DFT results

Compound  Symmetry  System  Method  Surface formation energy [J m-2]
half-Heusler LiCdSb(211)  -  -  r²SCAN  0.54
ZnMnS2  P3m1  (11-20) surface  r2SCAN+U  0.53